Calculated properties

CHNH2(ads) on NiSi2(111) with Si termination by rev-vdW-DF2 (remark: this method missed its lab check) → formation energy relative to CH4(g), NH3(g) and H2(g) 1.48 eV
oxygen vacancy (V_O) in amorphous indium gallium zinc oxide with In:Ga:Zn = 1:3:6, 154-atom cell, configuration 7 by HSE06 + transition-state theory with r2SCAN prefactors (remark: a learned potential made the glass; not checked against measurements) → log10 of the defect diffusion coefficient in cm²/s for charge state +2 at 100 °C -27.5, log10 of the defect diffusion coefficient in cm²/s for charge state +2 at 200 °C -22.1, log10 of the defect diffusion coefficient in cm²/s for charge state +2 at 300 °C -18.7, log10 of the defect diffusion coefficient in cm²/s for charge state +2 at 400 °C -16.3
polar Pca2₁ phase of ZrO2 with 3.12 cat.% Ba and compensating vacancies on 1.56% of O sites, (001) film, +1% biaxial strain, Zr31BaO63 SQS cell, homogeneous polarization switching via the tetragonal phase by HSE06 on r2SCAN+rVV10 geometries (remark: not checked against measurements; the tetragonal structure is no minimum here, so the path may pass by others) → ferroelectric switching barrier 39.0 meV per formula unit
single Br atom on a pristine freestanding h-BN monolayer, at the transition state for permeation by r2SCAN+rVV10 (remark: bonds of the sheet break open) → calculated gap between the highest occupied and lowest unoccupied states at Γ for a sheet supercell of 72 atoms 1.56 eV
gaseous FeI(CO)4, name: tetracarbonyliodoiron by ωB97M-V//ωB97X-D3(BJ) (remark: not checked against measurements; the double hybrid and the other functionals disagree) → adiabatic EA 2.40 eV
formation of the neutral aqueous complex [MoF3(H2O)3] from [MoF2(H2O)4]⁺ and F⁻ with release of H2O by ωB97M-V/C-PCM//B3LYP-D4 with no outer waters (remark: the same calculation in ωB97M-V/SMD missed its lab check) → common logarithm of the equilibrium binding constant at 25 °C 17.9
gas-phase reaction CH3CH2SH + Si(OCH3)(OSiH3)3 → CH3OH + Si(OSiH3)3(SCH2CH3), second reactant: a molecular model of a methoxy group; surface modeled: silica by ωB97X-D3(BJ) → activation entropy ΔS‡ at 298 K and 1 bar for the singlet pathway from isolated reactants -225.9 J/(mol K), ZPE contribution to ΔH‡ relative to the separated reactants on the singlet surface 2.4 kJ mol⁻¹
interstitial O in amorphous InGaZnO4 of low density (4.75 g/cm³), at a site where it rests at charge 0 as a peroxide ion, with O bonded to Zn at 2.01 Å, In at 2.25 Å, and O bonded to Ga at 1.90 Å, In at 2.27 Å by HISS (remark: a learned potential made the glass; not checked against measurements, and a related check on crystals missed; a single hole may be bound too weakly; one site in one model; includes a lasting rearrangement of the glass; a lower form of another sort isn't counted) → correlation energy U including structural relaxation -0.73 eV
gas-phase DEA channel P(OH)2 + e⁻ → P(OH) + OH⁻ by B2GP-PLYP-D3(BJ)//ωB97X-D3(BJ) (remark: not checked against measurements) → thermochemical threshold Eth(0 K) 2.27 eV
gaseous CdS, name: cadmium monosulfide by ωB97X-D3(BJ) → Hirshfeld atomic charge of Cd 0.48 e, Hirshfeld atomic charge of S -0.48 e
diamond (carbon), interstitial Cr, defect conc. 1E20/cm³, charge 0 by PBEsol (partly with r2SCAN force constants) + T-matrix and Boltzmann transport (remark: the same calculation in r2SCAN missed its lab check; from a small supercell, whose images affect the defect strongly; rough, as a distortion around the defect is nearly unstable) → κ_lat at room temperature with defect-induced IFC changes alone (defect mass set to zero) 287 W/m·K
3-layer WSe2 nanosheet with AbA CaC AbA interlayer registry, stacking written from the bottom layer up, anion sites capitalized by HSE06-D3(BJ) on r2SCAN+rVV10 geometries (remark: not checked against measurements) → electrostatic potential step Δφ across the slab (vacuum above minus below) 0.0 mV, P_2D (out of plane, positive upward) 0.000 pC/m
tausonite (strontium titanium oxide), interstitial Zn, at the chemical-potential limit giving the lowest formation energy, Δμ(Zn) = 0 eV (elemental reference) by r2SCAN with HSE06 band edges + a hydrogenic model with r2SCAN's band mass (remark: a lower state may be missing; not checked against measurements) → charge-state +1 formation energy (EF at the VB maximum) 1.92 eV, charge-state 0 formation energy (EF at the VB maximum) 5.25 eV
CsRh2As2 (space group I4/mmm), r2SCAN structure by HSE06 + Boltzmann transport with a constant mean free path (remark: not checked against measurements) → Δρ⊥/ρ0 (orbital, averaged over three axes, Bλ = 100 T·nm) 1.0 %, Δρ⊥/ρ0 (orbital, averaged over three axes, Bλ = 1000 T·nm) 35 %, longitudinal orbital magnetoresistance Δρ/ρ at Bℓ = 100 T nm, averaged over three axes 0.17 %, longitudinal orbital magnetoresistance Δρ/ρ at Bℓ = 1000 T nm, averaged over three axes 9.2 %
fluorinated m-HfO2(001) with 7.6 bridging F/nm², Mo atom (bonded to 2 O and 2 Cl, and to O of the surface) of intact adsorbed MoO2Cl2, at a coverage of 0.95/nm² by r2SCAN on r2SCAN+rVV10 geometries (remark: one of several forms of this termination; the surface is metastable, as it has a lower form; partly dissociated, with a bond stretched by over 18%) → ground-state q_Bader(Mo) 2.59 e
gas-phase reaction In(OMe)3 + H2O → In(OH)(OMe)2 + MeOH by transition-state theory on CCSD(T)//PBE0-D3(BJ) (remark: not checked against measurements; the saddle lies below the separated products; the reactants first form a complex; the barrier from the reactants' complex may be much higher) → log10 of the reaction frequency per molecule (s⁻¹) in 100 Pa of co-reactant at 400 °C 6.4
pristine Ru(0001), reaction Ru(tmm)(CO)3 → C7H5O3Ru* + H* (by C-H scission; Ru(tmm)(CO)3 = tricarbonyl(trimethylenemethane)ruthenium) at a full inhibitor layer of N,N-dimethylaniline (bound by PhNMe2 → C8H10N* + ½ H2; 1.9 per nm²), supercell area of 1.57 nm² by r2SCAN+rVV10 (remark: the inhibitors move aside, over an unknown barrier) → d(C–H) of the reacting pair at the TS 1.62 Å, d(H–Ru) of the reacting pair at the TS 1.70 Å, d(C–Ru) of the reacting pair at the TS 2.10 Å
the aqueous conversion of [Bi(NO3)(H2O)7]²⁺ (square antiprismatic, singlet, ligand bound by 1 O) to [Bi(NO3)(H2O)5]²⁺ (pentagonal bipyramidal, singlet, ligand bound by 2 O), balanced by liquid water; ligand, in any protonation state: nitrate by r2SCAN-D4/SMD//B3LYP-D4 with no outer waters (remark: not checked against measurements) → standard Gibbs energy change (ΔG°, 25 °C) 12.1 kJ mol⁻¹
amorphous 3:1:1 indium-gallium-zinc oxide, O atom (bonded to 1 In, 1 Ga and 1 Zn; 3.16 Å from the defect) at an O vacancy (charge 0; the missing O was bonded to 2 In and 2 Zn; nearest metals In at 1.7 Å, Zn at 2.1 Å, In at 2.2 Å, Zn at 2.6 Å and Ga at 3.2 Å) by DFT-r2SCAN (remark: such values missed their lab check; a learned potential made the glass) → electric quadrupole coupling constant C_Q of the O-17 nucleus 4.64 MHz, asymmetry parameter of the nuclear quadrupole interaction 0.44
gas-phase reaction SiH(CH3)3 + N2H4 → Si(CH3)3(NHNH2) + H2 by ωB97M-V//ωB97X-D3(BJ) (remark: this method missed its lab check on activation energies) → Δ‡H at 298 K (singlet PES, referenced to separated reactants) 161.2 kJ mol⁻¹
pristine Re(0001), recoil ejection of Re from the surface, kick along the outward normal to the Re atom, which has 9 Re-Re bonds to the surface and is outermost, 0.79 nm² cell at 0 K by r2SCAN molecular dynamics (remark: not checked against measurements) → estimated outward kinetic energy of the ejected Re atom after a recoil of 11.34 eV 0.51 eV, estimated outward kinetic energy of the ejected Re atom after a recoil of 14.88 eV 4.08 eV
the Al adatom on Al/Cu-terminated θ-CuAl2(101), top atoms shifted to the lowest form found in the cut's own cell by r2SCAN + transition-state theory with r2SCAN vibrations (remark: this method missed its lab check on pure metals' adatoms; this form of the face wouldn't be stable in equilibrium; the path runs obliquely to this direction) → decimal logarithm of the defect diffusivity in cm²/s for surface migration across [-1-11] at 300 °C -6.7, log10 of the surface mass-transport diffusivity δD (cm³/s) at 100 °C across [-1-11], stoichiometric crystal -25.9, log10 of the surface mass-transport diffusivity δD (cm³/s) at 300 °C across [-1-11], stoichiometric crystal -19.7, log10 of the surface mass-transport diffusivity δD (cm³/s) at 400 °C across [-1-11], stoichiometric crystal -18.0
Si(OH)F2–OSiH3 + H2O (aqueous Si–O cleavage assisted by NH3, SiO2 cluster model), microsolvated by 3 extra waters, 1 mol/L etchant, associative route by ωB97M-V/SMD//B3LYP-D4 (remark: this method missed its lab check) → free energy of activation ΔG_act (25 °C, max. rise from reactants or any prior minimum) 63.9 kJ mol⁻¹, log10 of the Eyring rate constant per bond (s⁻¹) at 25 °C and 1 M etchant 1.6, base-10 logarithm of the second-order rate constant per bond in L/(mol·s) from the Eyring equation at 25 °C and infinite dilution 5.4
decomposition of adsorbed SiH3OC(CH3)(CHC(CH3)(O)) to adsorbed acetylacetonate and adsorbed SiH3 on the ruthenium/silicon-terminated (110) face of RuSi in the CsCl structure, acac: acetylacetonate by harmonic transition-state theory on r2SCAN+rVV10//rev-vdW-DF2 (remark: the same calculation in rev-vdW-DF2 missed its lab check on barriers; a lower, chelated state may have been missed; it probably has a faster way to split) → log10 of the forward rate coefficient in s⁻¹ at 200 °C 4.0, log10 of the forward rate coefficient in s⁻¹ at 300 °C 5.6, log10 of the forward rate coefficient in s⁻¹ at 400 °C 6.7